First-principles data

Q: What does HSE06 give for an Er substitutional on Pb in Pb2ZrTiO6 (lead zirconium titanium oxide) in R3m, rhombohedral (substitutional site 3a, coordination number 9 with O ligands, mean bond length at the site 2.77 Å)?
A: The distance from the Er atom to its nearest neighbour, O (charge +1) is 2.22 Å, the displacement of the Er atom from the lattice site (charge +1) is 0.41 Å, the distance from the Er atom to its nearest neighbour, O (charge 0) is 2.26 Å and the displacement of the Er atom from the lattice site (charge 0) is 0.52 Å.

Task: estimate the HSE06-D3(BJ)//r2SCAN+rVV10 result for the reaction NiCl2(NH3)2* + 2 H* (on O) → Ni vacancy holding 2 H + NiCl2(NH3)2(g) at a top Ni atom (originally bonded to 5 O) on bare NiO(100) (1.38 nm² cell) (remark: not checked against measurements; another spin state is close in energy).
Answer: desorption energy of the etch product 2.65 eV

Q: What does r2SCAN+rVV10 give for the etch step Cl2(g) → Cl (on a further Ge) + Cl (on the site's own Ge), with the surface's Ge-Ge and Ge-Ge parted, and Ge-H formed (the first reaction of Cl2 near the Ge-Ge chain bond of (*Ge)(*GeH)2GeH) on slab of Ge(110) whose top-layer atoms are each capped with one H (in-plane cell area of 1.36 nm²) (remark: its k-points omit Γ, so the gap may be too wide)?
A: The highest occupied level of the slab (before the step, relative to vacuum) is -4.97 eV and the lowest unoccupied level of the slab (before the step, relative to vacuum) is -2.84 eV.

Task: estimate the HSE06 result for an Y–W defect pair (Y_Hf–W_Hf) in HfZrO4 (hafnium zirconium oxide) in Pc, monoclinic (polar orthorhombic phase, Hf and Zr in alternate (001) planes, charge -1, spin 1, about C1 symmetry, nucleus: Zr with 7 O at 2.04 to 2.31 Å, 3.43 Å from the atom with the most spin) (remark: not checked against measurements).
Answer: quadrupole coupling eQVzz/h of ⁹¹Zr -19.5 MHz and field-gradient asymmetry η 0.55

Q: What does ωB97M-V/SMD//B3LYP-D4 give for the third transition state in the aqueous cleavage of the Ge-O bond of Ge(OH)F2-OSiH3 (a cluster model of SiGe's oxide) by HF (3 further explicit waters, etchant at 1 mol/L, associative path; at this point: 2 H transfers)?
A: The Ge-O Wiberg bond order (bond to the leaving group) is 0.47, the intrinsic atomic orbital charge on the central Ge is 1.82 e and the intrinsic atomic orbital charge on the leaving O is -0.88 e.

Task: estimate the rev-vdW-DF2 result for solid Mo(C11H19N2)2(NtBu)Cl2 (C11H19N2 has SMILES CC(C)(C)c1cc(C(C)(C)C)[n-]n1) (molecular crystal, P21/c, Z = 4 (primitive cell), ordered model of the disordered structure).
Answer: mean Mo-Cl bond length 2.423 Å, mean Mo-N bond length 2.026 Å, shortest intermolecular H-H contact 2.13 Å, shortest intermolecular C-H contact 2.72 Å and shortest intermolecular Cl-H contact 2.91 Å

Q: What does r²SCAN give for a vacancy–C defect pair (V_O–C_O) in β-Ga2O3 (first O site 3-coordinate by Ga, mean 1.91 Å, second O site 4-coordinate by Ga, mean 2.01 Å, spin-only moments 1 μB (charge -1) and 0 μB (charge -2), charge -2 in a higher-lying local minimum) (remark: one charge is never the lowest (negative U); the host also self-traps holes; such energies were too low in their lab check)?
A: The vertical emission energy if radiative (hole capture at charge -2) is 2.03 eV.

Task: estimate the r2SCAN+rVV10 result for BF3 on an otherwise clean Pt(111) surface (non-dissociative adsorption, θ = 0.94 nm⁻²).
Answer: net Bader charge on the adsorbate -0.05 e and work function change on adsorption -0.07 eV

Task: estimate the r2SCAN+rVV10 result for the reaction Zn-O + NH3 → Zn-NH2 + H-O of one molecule with one Zn-O bond in amorphous phase of InGaZnO4 (at one 1.97 Å bond picked for a low transition state, with the attacked Zn bonded to 5 O, and the leaving O to 2 Zn, 1 Ga and 1 In at angles of 91°, 104° and 148° to the bond, in the product) (remark: a learned potential made the glass; other bonds change too; the attacked bond doesn't fully break).
Answer: distance from the attacked Zn to the leaving O 2.14 Å, distance from the attacked Zn to the molecule's N 1.99 Å, distance from the molecule's N to the transferred H 3.54 Å and distance from the leaving O to the transferred H 1.01 Å

Task: estimate the r²SCAN result for a Ga atom (bonded to 4 O; 3.61 Å from the defect) at interstitial H (charge -1; as a hydroxyl; nearest metals Ga at 2.4 Å, Ga at 2.5 Å, Ga at 2.6 Å, Ga at 2.8 Å and Zn at 3.0 Å) in amorphous Ga-Zn oxide (Ga:Zn = 2:1) (remark: not checked against measurements; a learned potential made the glass; metals trap two of the electrons; includes a lasting rearrangement of the glass; without the cell's charged background, about 0.2 eV higher per unit of positive charge; with the core hole its sign may differ).
Answer: initial-state Ga 1s binding-energy shift (relative to its element's mean in the defect-free film) 0.43 eV and initial-state Ga 1s binding-energy shift (relative to the same atom without the defect) 0.00 eV

Q: What does r2SCAN+rVV10 on rev-vdW-DF2 geometries give for an ordered monolayer of the alcohol C8H18O (R-OH → RO* + ½ H2, R = octyl) on bare Cu(100) (remark: this kind of calculation missed its lab check)?
A: The packing density with the lowest energy per molecule (out of 3.94, 4.51 and 5.26) is 5.26 molecules/nm².

Q: What does r²SCAN give for Mg diffusion via vacancies in MoN (molybdenum nitride) in Pnma, orthorhombic (replacing molybdenum, paired with a molybdenum vacancy, with b < c < a) (remark: not checked against measurements; the perfect host can distort, which makes this less sure; a structure wasn't relaxed in its final electronic state; activation energies built on it missed their lab check)?
A: The migration barrier (along [010]) is 2.88 eV, the upper bound on the migration barrier (within the (100) plane) is 2.92 eV, the upper bound on the migration barrier (in all three dimensions) is 3.48 eV and the top of the highest hop in which the guest moves (above the lowest guest-vacancy pair) is 1.59 eV.